Simulation summary

With HISS + transition-state theory with a kT/h prefactor, we obtain for a Si dangling bond (backed by two Ge and one O) near the interface of HfO2/SiO2 on Si0.75Ge0.25(001) strained to Si (0.4 Å into the Si0.75Ge0.25 from interface 4, the lower (001) face of Si0.75Ge0.25 against SiO2, total charge 0, reaction: Si• + H2 → Si-H + H) (remark: one path at one site in one model; the released atom ends up bonded, not free; the same calculation in HSE06 missed its lab check) a log10 k_f (k_f in s⁻¹, ZPE-corrected) at 125 °C of 2.3 and a log10 k_f (k_f in s⁻¹, ZPE-corrected) at 400 °C of 6.9.